{"formula": "glassy Al₀.₉₃Hf₀.₀₇O₁.₁₉N₀.₂₃", "xc": "r2SCAN+rVV10", "remark": "a learned potential made the glass", "gravimetric density [g/cm3]": 3.791, "elastic modulus (E) [GPa]": 172, "average cation CN": 4.55, "average nearest-neighbor bond length [angstrom]": 1.849, "formation energy E_f [eV/atom]": -2.92}
{"formula": "glassy Te₃₈Si₃₂Sb₃₀", "xc": "r2SCAN with HSE06's shift", "remark": "a learned potential made the glass; this method failed a lab check: Tauc gap, between like materials", "calculated Tauc bandgap E_g [eV]": 0.648}
{"formula": "glassy Al₂O₃-ZrO₂-SiO₂ (molar ratio 63.9:19.7:16.4)", "xc": "r2SCAN+rVV10", "remark": "a learned potential made the glass", "gravimetric density [g/cm3]": 3.383, "elastic modulus (E) [GPa]": 140, "average cation CN": 4.77, "average nearest-neighbor bond length [angstrom]": 1.850, "formation energy E_f [eV/atom]": -3.23}
{"formula": "glassy Se₄₁Ge₃₄Te₂₅", "xc": "r2SCAN with HSE06's shift", "remark": "a learned potential made the glass; this method failed a lab check: Tauc gap, between like materials", "calculated Tauc bandgap E_g [eV]": 0.872}